Computed values

Q: What does r2SCAN give for HgCd4SeTe4 (R3m) (+1.5% biaxial strain in the (0001) plane)?
A: The E_strained − E_unstrained is 3.461 meV atom⁻¹ and the average in-plane stress (tensile positive) is 1.074 GPa.

Q: What does PBEsol give for rhombohedral lanthanum gallium oxide ((0001) plane strained biaxially by +3.6%)?
A: The E_strained − E_unstrained is 33.06 meV atom⁻¹ and the average in-plane stress (tensile positive) is 12.05 GPa.

Q: What does LDA give for tetragonal rutile tin(IV) oxide ((100) plane strained biaxially by +1%)?
A: The E_strained − E_unstrained is 1.642 meV atom⁻¹ and the average in-plane stress (tensile positive) is 2.225 GPa.

Q: What does PBEsol give for Mg2SiO4 (dimagnesium silicate) (No. 164) ((0001) plane strained biaxially by +1%)?
A: The E_strained − E_unstrained is 1.466 meV atom⁻¹ and the average in-plane stress (tensile positive) is 2.198 GPa.

Task: estimate the rVV10 result for SSeSi (No. 12) ((001) plane strained biaxially by -4.5%).
Answer: E_strained − E_unstrained 26.64 meV atom⁻¹ and average in-plane stress (tensile positive) -3.976 GPa

Task: estimate the PET-OMAD-S (machine-learned potential) result for GeSi3 (No. 115) ((001) plane strained biaxially by +1.5%).
Answer: E_strained − E_unstrained 3.758 meV atom⁻¹ and average in-plane stress (tensile positive) 1.913 GPa

Q: What does MEAM (force field) give for L12 FePt3 (No. 221) (-1.5% strain applied along the [110] axis) (remark: not the ground state)?
A: The E_strained − E_unstrained is 2.212 meV atom⁻¹ and the uniaxial stress (+ tensile, − compressive) is -3.437 GPa.

Q: What does PET-OMAD-S (machine-learned potential) give for As3Be2PSn2 (No. 5) ((001) plane strained biaxially by +3%)?
A: The E_strained − E_unstrained is 13.73 meV atom⁻¹ and the average in-plane stress (tensile positive) is 3.365 GPa.

Q: What does PET-OMAD-S (machine-learned potential) give for AgAu5Pt2 (No. 139) (-1% strain applied along the [110] axis)?
A: The E_strained − E_unstrained is 0.261 meV atom⁻¹ and the uniaxial stress (+ tensile, − compressive) is -0.513 GPa.

Q: What does PET-MAD-S 1.6+D3(BJ) (machine-learned potential) give for Ga4S3Te (No. 156) ((0001) plane strained biaxially by -2.25%)?
A: The E_strained − E_unstrained is 9.347 meV atom⁻¹ and the average in-plane stress (tensile positive) is -2.973 GPa.

Task: estimate the r2SCAN result for brownmillerite Sr2In2O5 (Ima2) (+1% uniaxial strain along [001]).
Answer: E_strained − E_unstrained 0.644 meV atom⁻¹ and uniaxial stress (+ tensile, − compressive) 1.326 GPa

Q: What does PET-OMAD-S (machine-learned potential) give for Al3PtRhRu (No. 38) ((001) plane strained biaxially by -1.5%)?
A: The E_strained − E_unstrained is 6.747 meV atom⁻¹ and the average in-plane stress (tensile positive) is -5.576 GPa.

Q: What does rigid-ion Morse (force field) give for Ca3O4Sr (No. 221) ((001) plane strained biaxially by +2%)?
A: The E_strained − E_unstrained is 8.492 meV atom⁻¹ and the average in-plane stress (tensile positive) is 4.426 GPa.

Task: estimate the BEEF-vdW result for hexagonal dilithium peroxide ((11-20) plane strained biaxially by +2%).
Answer: E_strained − E_unstrained 2.768 meV atom⁻¹ and average in-plane stress (tensile positive) 3.067 GPa

Q: What does r2SCAN give for CuLiNaPS4 (No. 82) ((001) plane strained biaxially by -0.8%)?
A: The E_strained − E_unstrained is 0.312 meV atom⁻¹ and the average in-plane stress (tensile positive) is -0.331 GPa.

Q: What does HSE06 give for Al2WZn (No. 119) ((001) plane strained biaxially by -2%)?
A: The E_strained − E_unstrained is 14.76 meV atom⁻¹ and the average in-plane stress (tensile positive) is -8.452 GPa.